According to DFT-r2SCAN, MgZnO2 [#156] has a ΔE relative to P-6m2 of -6.22 meV atom⁻¹. According to DFT (LDA), ZrSe [#186] has a ΔE relative to P-6m2 of 620.2 meV atom⁻¹. At the PET-OMat-S (machine-learned potential) level, ZrTiN2 [#166] shows a ΔE relative to P-6m2 of -88.89 meV atom⁻¹. According to DFT-r2SCAN, ZrTe [#186] has a ΔE relative to P-6m2 of 581.1 meV atom⁻¹.